DFT results

a bilayer of WSSe (Se-W-S from the bottom) on WSSe (S-W-Se from the bottom) midway between AbA BcB and AbA CaC stacking, under a vertical pressure of 1 GPa, sites lettered from the bottom, anions in capitals by r2SCAN+rVV10 (remark: not checked against measurements) -> energy (enthalpy) relative to AbA BcB stacking 18.14 meV per unit cell, interlayer spacing between the facing atomic planes 3.297 Å
a bilayer of MoSSe (Se-Mo-S from the bottom) on MoSSe (S-Mo-Se from the bottom) in AbA AbA stacking, under a vertical pressure of 4 GPa, sites lettered from the bottom, anions in capitals by rev-vdW-DF2 (remark: not checked against measurements; sensitive to the choice of valence shells) -> energy (enthalpy) relative to AbA BcB stacking 195.42 meV per unit cell, interlayer spacing between the facing atomic planes 3.430 Å